{"formula": "Ge DB (Si3≡Ge•) near the relaxed-Si0.75Ge0.25(001)/SiO2 interface", "case": "d_int = 0.6 Å (in Si0.75Ge0.25, from interface #2)", "xc": "HSE06", "remark": "one site in one model; one charge is only metastable; this method failed its lab check on Si and SiC", "transition level above valence band of Si0.75Ge0.25 (+1/0) [eV]": -0.23}
{"formula": "Si vacancy near the interface of HfO2/SiO2 on Si0.75Ge0.25(001) strained to Si", "case": "1.7 Å into the Si0.75Ge0.25 from interface 1, the upper (001) face of Si0.75Ge0.25 against SiO2, at a site bonded to 1 Ge + 3 Si", "xc": "TASK", "remark": "one site in one model; a metastable level in HSE06; a nearby site is lower; a lower state of another sort isn't counted; includes a wider rearrangement of the stack; not converged with the cell's size; the same calculation in HSE06 missed its lab check", "transition level above valence band of Si0.75Ge0.25 (-1/-2) [eV]": 0.82}